First-principles data

We ran r2SCAN on the (010) surface of SrLaGa3 [Cmcm] (ending in Sr over Ga) and found that its average surface stress (f_xx + f_yy)/2 (positive in tension) is 0.8 N/m.
When the (11-23) surface of Sc3MoO6 [R-3] (ending in half a plane of O over half a plane of Mo, half a plane of O and O) is calculated with r2SCAN+U, the occupied surface-state level above the bulk VBM is 0.35 eV, the lowest empty surface level below the bottom of the conduction band is 0.54 eV and the average surface stress (f_xx + f_yy)/2 (positive in tension) is 0.7 N/m.
We ran r2SCAN on a random alloy of Co0.25Sc0.75Pt3 [Pm-3m] and found that its E_form is -0.85 eV/atom.
When the (10-1) surface of H-LaBO3 [P21/m] (ending in 2 O over B) is calculated with r2SCAN, the average surface stress (f_xx + f_yy)/2 (positive in tension) is 0.2 N/m.
When Ti2Te3 (titanium telluride) [P21/m] is calculated with r2SCAN+rVV10, the magnetization M is 0.40 Bohr magnetons per atom.
We ran HSE06 on O replacing P (O_{P}) in AgIn2PSe2 [I-4m2] and found that its E(0/+) - E_VBM is 0.78 eV and its E_CBM - E(0/+) is 0.07 eV.
We ran r2SCAN+rVV10 on a self-trapped electron in Au3NbTe4 [P-43m] (remark: no self-trapped carrier was found) and found that its stabilisation energy of the self-trapped state is 0.00 eV.
We ran HSE06 on the (10-10) facet of Ge3(PO4)F3 [R3] (outermost layer a half-occupied layer of F, subsurface Ge (out of GeF), GeO (out of Ge2O) and O, from the bulk band edges) and found that its ionization energy is 7.78 eV.
We ran r2SCAN on the (110) facet of magnesium peroxide (MgO2) [Pa-3] (outermost layer O, subsurface Mg2O2) and found that its outward displacement of the outermost O atoms relative to the slab centre is 0.00 Å.
When the (310) facet of Ag4OF2 [C2/m] (outermost layer Ag, subsurface F, Ag and O) is calculated with r2SCAN, the surface energy σ is 0.44 J/m^2.
We ran r2SCAN on the (10-10) facet of HfFeGe (hafnium iron germanide) [P-62m] (outermost layer Hf, subsurface Ge) and found that its outward displacement of the outermost Hf atoms relative to the slab centre is -0.18 Å.
We ran HSE06 on a random alloy of CuAl0.5Sc0.5O2 [P63/mmc] and found that its calculated energy gap is 3.57 eV.